PBEsol gives Si in place of Hf at the (100) twin boundary in m-HfO2 (in charge state 0, with 1.10 nm² of boundary area per solute atom) (remark: not checked against measurements) a segregation energy from a substitutional site in bulk HfO2 (negative if bound) (most stable site) of 0.10 eV.